rev-vdW-DF2 run on HfCp2Cl adsorbed on Si-terminated HfSi(210) (axes b < c < a) finished: d(Hf_ads–Si_surf), shortest = 2.69 angstrom, shortest Hf(adsorbate)–Hf(surface) bond length = 3.31 angstrom, d(C_ads–Hf_surf), shortest = 2.64 angstrom, d(H_ads–Hf_surf), shortest = 2.22 angstrom, d(Cl_ads–Hf_surf), shortest = 2.58 angstrom, d_max(Hf-C) within the adsorbate = 2.60 angstrom